crystal, system, functional, remark, result
reaction SiF* + H* → HF* + Si* on Si-terminated NbSi2(10-12), -, r2SCAN+rVV10//rev-vdW-DF2, not checked against measurements, "reaction energy relative to isolated adsorbed species, without coadsorbate interactions 1.98 eV"
diamond cubic elemental silicon, "defect pair of carbon at an interstitial site and fluorine at an interstitial site, charge 0, spin 1/2, about Cs symmetry, nucleus: Si with 4 Si at 2.32 to 2.36 Å, 3.29 Å from the atom with the most spin, mean of 2 alike", HSE06, sensitive to the k-mesh; the isotropic part lacks core polarization, ²⁹Si isotropic hyperfine coupling constant -30.1 MHz; anisotropic HF interaction constant b for ²⁹Si (defined by A∥ = a + 2b) -4.45 MHz